| compound | space group | system | functional | remark | result |
|---|---|---|---|---|---|
| intermediate species in Si–O bond rupture via F⁻ attack on Si(OH)2F-OSi(OH)3 (a molecular model of SiO2) in aqueous medium | - | 4 further explicit waters, etchant at 1 mol/L, associative path; at this point: adduct | ωB97M-V/SMD//B3LYP-D4 | - | Si-O Wiberg bond order (bond to the leaving group) 0.67; intrinsic atomic orbital charge on the central Si 1.95 e; intrinsic atomic orbital charge on the leaving O -1.03 e |
| ordered Hf0.5Zr0.5O2 | Pc | Mg substituting for Hf adjacent to W substituting for Hf, polar orthorhombic phase, Hf and Zr in alternate (001) planes, charge -2, spin 1, about C1 symmetry, nucleus: O with 1 W at 2.09 Å, 2 Zr at 2.16 to 2.25 Å and 1 Hf at 2.24 Å, 2.09 Å from the atom with the most spin | PBEsol on HSE06 geometries | - | isotropic ¹⁷O hyperfine coupling a 1.81 MHz; axial ¹⁷O hyperfine coupling b (A∥ = a + 2b) 1.80 MHz; net spin on the atom (in its Voronoi cell) 0.066 electrons |
| amorphous oxide of In and Zn in the atomic ratio 2:1 | - | O atom (bonded to 3 In and 1 Zn; 3.20 Å from the defect) at an O vacancy holding two H (charge 0; as two H on metals; the missing O was bonded to 4 In; nearest metals In at 1.7 Å, In at 2.4 Å, In at 2.4 Å, In at 2.8 Å and Zn at 3.7 Å) | r²SCAN | not checked against measurements; a learned potential made the glass; includes a lasting rearrangement of the glass; with the core hole its sign may differ | initial-state O 1s binding-energy shift (relative to its element's mean in the defect-free film) -0.14 eV; initial-state O 1s binding-energy shift (relative to the same atom without the defect) 0.09 eV |
| the reaction cyclo[C(CH2O)CHCHCHCH]* → cyclo[C(CHO)CHCHCHCH]* + H* on Rh(100) | - | - | rev-vdW-DF2 | this method missed its lab check | activation barrier from the adsorbed reactant 0.76 eV |
| intermediate in the gas-phase ligand-exchange reaction Co(CH2CHCH2)(CO)3 + Al(C2H5)3 → Co(C2H5)(CO)3 + Al(CH2CHCH2)(C2H5)2 | - | spin singlet, original and newly formed bonds coexisting | r2SCAN-D4//ωB97X-D3(BJ) | not checked against measurements | enthalpy at 298 K relative to the separated reactants 46.4 kJ/mol |
| O vacancy with added H near the interface of SiO2 on the polar faces of 4H-SiC (model 3) | - | 0.8 Å into the a-SiO2 from interface 1, (0001) Si face of 4H-SiC in contact with SiO2 | HISS | one site in one model; shallow levels aren't counted; its depth differs with its charge | stable charge with the Fermi level at the VBM of 4H-SiC 1 e; stable charge with the Fermi level at the CBM of 4H-SiC -1 e |
| Pca2₁ HfO2 with 6.25% Ag on cation sites, compensated by vacancies on 4.69% of O sites | - | stress-free, Hf30Ag2O61 SQS supercell, one configuration | PBEsol | - | mean static permittivity (at fixed strain) 23.3; static permittivity along the long axis a (at fixed strain) 20.7; static permittivity along b (at fixed strain) 23.6; static permittivity along the polar axis c (at fixed strain) 25.6 |
| amorphous oxide of In and Ga in the atomic ratio 1:2 | - | O atom (bonded to 1 In and 2 Ga; 3.78 Å from the defect) at an O vacancy (charge 0; the missing O was bonded to 1 In and 2 Ga; nearest metals Ga at 1.7 Å, In at 1.8 Å, Ga at 2.4 Å, Ga at 3.4 Å and Ga at 3.4 Å) | HSE06 on r2SCAN geometries | such values missed their lab check; a learned potential made the glass; it may ionize in a larger cell | quadrupole coupling C_Q of ¹⁷O 5.11 MHz |
| gaseous Rh(thd) | - | name: (2,2,6,6-tetramethyl-3,5-heptanedionato)rhodium | G0W0@ωB97X-D3(BJ)//ωB97X-D3(BJ) | not checked against measurements; a ground state's spin is unsure; spin-contaminated | binding energy of occupied level 19 (counted from the highest, with levels of like energy grouped) 15.7 eV; binding energy of occupied level 20 (counted from the highest, with levels of like energy grouped) 16.1 eV; binding energy of occupied level 21 (counted from the highest, with levels of like energy grouped) 16.5 eV; binding energy of occupied level 22 (counted from the highest, with levels of like energy grouped) 16.9 eV; binding energy of occupied level 23 (counted from the highest, with levels of like energy grouped) 17.5 eV; binding energy of occupied level 24 (counted from the highest, with levels of like energy grouped) 19.2 eV |
| the product complex of the gas-phase protolysis AlH(CH3)2 + H2O2 → AlH(CH3)(OOH) + CH4 | - | singlet | ωB97X-D3(BJ) | - | entropy at 298 K and 1 bar relative to the separated reactants -134.8 J/(mol K); total Hirshfeld charge on the first reactant's atoms 0.12 e |
| Hf on In's site near the interface of amorphous HfO2 on amorphous In2O3 | - | 3.0 Å into the amorphous In2O3 from interface 1, at a site bonded to 6 O | r²SCAN | one site in one model; one charge is only metastable; the glass itself may hold the carrier | transition level above valence band of amorphous In2O3 (+2/+1) -0.23 eV |
| *N2H4 → *NH2NH + *H on (CH3)3CN*-precovered Mo(110), 2.9 (CH3)3CN* nm⁻² | - | slab cell with a surface area of 1.75 nm² | r2SCAN+rVV10//rev-vdW-DF2 | the same calculation in rev-vdW-DF2 missed its lab check on clean surfaces' barriers; the clean surface's cell may differ in width | energy of the transition state less that on the clean surface, both relative to the gas 0.61 eV |